Computed values

Formula & Space group & Functional & net magnetization [Bohr magnetons per atom] \\
\hline
NaIn2S3 & Immm & r2SCAN+rVV10 & 0.00 \\
Nb$_{2}$Ta$_{2}$C$_{3}$S$_{2}$ & P$\bar{3}$m1, #164 & r2SCAN+D4 & 0.00 \\
Re$_{4}$CaB$_{4}$ & P4$_{2}$/n, #86 & PBEsol & 0.00 \\
Rb7NbBi2Sb2 & Imma & r2SCAN+rVV10 & 0.00 \\